DFT results

Within r²SCAN, SrLaAl6 (P4/nmm) (remark: the magnetic order is undecided) is found to have a net moment of 0.00 μB per atom.
TaS2 (No. 186) was studied in rev-vdW-DF2, where its net moment equals 0.00 μB per atom.
CaY2SnC (P4/mmm) was studied in r²SCAN, where its net moment equals 0.00 μB per atom.
BaNiAs (No. 64) was studied in PBEsol, where its net moment equals 0.00 μB per atom.
Within r2SCAN+rVV10, Lu2Ni2In (No. 65) is found to have a net moment of 0.00 μB per atom.
Within vdW-DF-cx, Ba2IrI2 (P-3m1) (remark: the magnetic order is undecided) is found to have a net moment of 0.20 μB per atom.
Within r²SCAN, Ni2FeSe4 (No. 12) is found to have a net moment of 0.25 μB per atom.
Within r2SCAN+rVV10, BaBe2N2 (No. 140) is found to have a net moment of 0.00 μB per atom.